{"formula": "BaEu2PtO5", "sg": "P-4b2", "xc": "DFT (r2SCAN)", "remark": "without LO-TO splitting", "highest optical phonon frequency at Γ [cm-1]": 652}
{"formula": "Ba2RuF8", "sg": "C2/m", "xc": "DFT (r2SCAN)", "remark": "without LO-TO splitting", "highest optical phonon frequency at Γ [cm-1]": 628}